Calculated properties

The etch step (*O)2SiF2 + HF(g) + NH3(g) → (*O)SiF3 + *OH + NH3(g) (HF breaking the Si-O back bond, with NH3 as the proton's relay) on hydroxylated α-quartz SiO2(0001) with 9.7 geminal silanols per nm² (1.44 nm² supercell) was studied in HSE06-D3(BJ)//r2SCAN+rVV10 (remark: r2SCAN+rVV10 missed its lab check on barriers; a barrierless path may exist; a higher saddle may lie on the way; the saddle covers only a later part of the step; the saddle covers only part of the step), where its reverse activation barrier relative to the adsorbed products equals 0.17 eV. Within rev-vdW-DF2//r2SCAN+rVV10, the etch step (*Si)GeCl3 → *SiCl + GeCl2(g) (GeCl2 leaving; once the site has reacted with 2 HCl) on Si0.5Ge0.5(100)-(2×1), with one Cl on each dimer atom (at the Ge that starts bonded to Cl at 2.15, Cl at 2.15, Cl at 2.15 and Si at 2.43 Å, whose 2.15 Å bond breaks, whose 2.43 Å bond breaks, 1.22 nm² cell) (remark: r2SCAN+rVV10 missed its lab check on barriers; includes the strain of a crowded layer; may include the relief of strain in an etched pit; one random arrangement of the alloy) is found to have an Ea,rev (from adsorbed products) of 0.96 eV. Within r2SCAN+rVV10, the etch step Cl(g) → Cl (on its neighbour Si), with none of the surface's bonds parted (the first reaction of Cl• near the C-Si back bond of (*Si)2(*SiCl)CCl; C in place of the reacting Si atom) on Si(100)-(2×1):Cl with one Cl on each dimer atom (1.18 nm² supercell) (remark: this method missed its lab check on barriers; a structure isn't fully relaxed; another bond may react more easily; its electronic state is in doubt; semilocal DFT tends to lower or remove radicals' barriers; the etchant has already bound at the start; the saddle covers only part of the step; the saddle may be that of another motion) is found to have a reverse activation barrier, Ea,rev of 0.23 eV.